First-principles data

Q: What does r2SCAN+rVV10 give for WCl5 on the hydroxylated (001) facet of anatase-phase TiO2 carrying 4.7 terminal OH groups per nm² (adsorbed without dissociation, 0.78/nm²) (remark: the real surface's reconstruction is left out; a bond of the surface opens)?
A: The E_def(surface) is 3.25 eV, the energy cost of distorting the adsorbate from its free geometry to its adsorbed geometry is 1.66 eV, the ΔE_int of the deformed adsorbate and slab is -6.93 eV, the ΔEc,nl on adsorption (nonlocal dispersion term) is -0.53 eV, the change in zero-point energy upon adsorption is 0.02 eV and the maximum harmonic frequency of the adsorbate is 383 cm-1.

Task: estimate the r2SCAN+rVV10 result for SiH2(NEt2)2 adsorbed on bare CoSi2(111), ending in a Si-Co-Si trilayer (adsorbed without dissociation, 0.91/nm²) (remark: partly dissociated, with a bond stretched by over 18%; at best metastable, as a reacted form is lower in r2SCAN+rVV10).
Answer: E_def(surface) 0.34 eV, energy cost of distorting the adsorbate from its free geometry to its adsorbed geometry 5.01 eV, ΔE_int of the deformed adsorbate and slab -7.58 eV and ΔEc,nl on adsorption (nonlocal dispersion term) -0.98 eV

Q: What does r2SCAN+rVV10 give for HF adsorbed on fluorinated bixbyite Y2O3(111), with 3.1 bridging F per nm² (coverage 0.52 per nm², intact) (remark: at best metastable, as a reacted form is lower in r2SCAN+rVV10)?
A: The E_def(surface) is 0.25 eV, the energy cost of distorting the adsorbate from its free geometry to its adsorbed geometry is 0.26 eV, the ΔE_int of the deformed adsorbate and slab is -1.64 eV, the ΔEc,nl on adsorption (nonlocal dispersion term) is -0.08 eV, the change in zero-point energy upon adsorption is 0.07 eV and the maximum harmonic frequency of the adsorbate is 2247 cm-1.

Q: What does r2SCAN+rVV10 give for acetone adsorbed on hydroxylated monoclinic ZrO2(-111), with 4.5 bridging OH per nm² (adsorbed without dissociation, 0.75/nm²) (remark: a bond of the surface opens)?
A: The E_def(surface) is 2.22 eV, the energy cost of distorting the adsorbate from its free geometry to its adsorbed geometry is 1.96 eV, the ΔE_int of the deformed adsorbate and slab is -5.53 eV and the ΔEc,nl on adsorption (nonlocal dispersion term) is -0.34 eV.

Q: What does r2SCAN+rVV10 give for ZnMe2 adsorbed on α-cristobalite SiO2(101) with 2.4 OSiMe3 and 2.4 OH per nm² (adsorbed without dissociation, 0.61/nm²) (remark: distant slab atoms move, so it may depend on the cell's size; one of several forms of this termination)?
A: The E_def(surface) is 0.15 eV, the energy cost of distorting the adsorbate from its free geometry to its adsorbed geometry is 0.06 eV, the ΔE_int of the deformed adsorbate and slab is -0.88 eV and the ΔEc,nl on adsorption (nonlocal dispersion term) is -0.40 eV.

Task: estimate the r2SCAN+rVV10 result for SiH2I2 on OH-terminated hexagonal La2O3(0001) with 10.0 OH per square nanometre (adsorbed without dissociation, 0.83/nm²) (remark: partly dissociated, with a bond stretched by over 18%; distant slab atoms move, so it may depend on the cell's size; one of several forms of this termination; the surface is metastable, as it has a lower form; at best metastable, as a reacted form is lower in r2SCAN+rVV10; a bond of the surface opens).
Answer: E_def(surface) 1.54 eV, energy cost of distorting the adsorbate from its free geometry to its adsorbed geometry 1.80 eV, ΔE_int of the deformed adsorbate and slab -4.74 eV, ΔEc,nl on adsorption (nonlocal dispersion term) -0.39 eV, change in zero-point energy upon adsorption 0.04 eV and maximum harmonic frequency of the adsorbate 2249 cm-1

Q: What does r2SCAN+rVV10 give for atomic O on the mono-H Ge(100) 2×1 dimer surface (0.78 adsorbates per nm²) (remark: at best metastable, as a reacted form is lower in r2SCAN+rVV10; a bond of the surface opens)?
A: The E_def(surface) is 1.00 eV, the ΔE_int of the deformed adsorbate and slab is -6.31 eV, the ΔEc,nl on adsorption (nonlocal dispersion term) is -0.06 eV, the change in zero-point energy upon adsorption is 0.08 eV and the maximum harmonic frequency of the adsorbate is 793 cm-1.

Task: estimate the r2SCAN+rVV10 result for tBuCOOH adsorbed on bare β-Mo2N(001) (adsorbed without dissociation, 0.69/nm²) (remark: the surface is metastable, as it has a lower form).
Answer: E_def(surface) 0.33 eV, energy cost of distorting the adsorbate from its free geometry to its adsorbed geometry 3.44 eV, ΔE_int of the deformed adsorbate and slab -5.88 eV and ΔEc,nl on adsorption (nonlocal dispersion term) -0.62 eV